Computed values

| formula | case | method | remark | log10 of the rate constant in s⁻¹ at 400 °C | log10 of the rate constant in s⁻¹ at 600 °C | log10 of the rate constant in s⁻¹ at 800 °C | log10 of the rate constant in s⁻¹ at 1000 °C |
|---|---|---|---|---|---|---|---|
| otherwise Cl-passivated Si(001)-2×1 surface with rebonded SB steps | reaction H* + H* → H2(g) (recombinative desorption) at two neighbouring rebonded atoms at a step's foot (Si-H and Si-H), 4.73 nm² supercell | transition-state theory on r²SCAN+rVV10 | this method missed its lab check on barriers | -3.2 | 0.8 | 3.4 | 5.1 |